Simulation summary

Task: estimate the r²SCAN result for V_O–F complex near the a-La2O3/a-HfO2 interface (0.5 Å into the amorphous HfO2 from interface 1) (remark: one site in one model; shallow levels aren't counted).
Answer: stable charge state q for any EF in the a-La2O3 gap 1 e